DFT results

cobalt substituted for silicon at the Σ11 (113)[1$\bar{1}$0] symmetrical tilt grain boundary in fluorite-structured CoSi$_2$, substituting on the most open Si site, one antisite atom per 0.94 nm² by r2SCAN (remark: not checked against measurements; the antisite atom relaxes over 1 Å off that site) => energy change on moving the solute from a substitutional site in bulk CoSi$_2$ to the segregation site 0.23 eV